monoclinic zirconia (P2_1/c, #14), Cl(O)–La(Zr) center, charge +1, spin 1/2, on the O site with 3 Zr at a mean 2.09 Å, about C1 symmetry, nucleus: Zr with 6 O at 2.04 to 2.23 Å and 1 Cl at 2.60 Å, 4.94 Å from the atom with the most spin | r²SCAN on HSE06 geometries (remark: this charge is never the stable one; the isotropic part lacks core polarization; in a test radical the isotropic part was over 25% off the all-electron value) | anisotropic component (A∥ − A_iso)/2 of the ⁹¹Zr hyperfine tensor: -3.62 MHz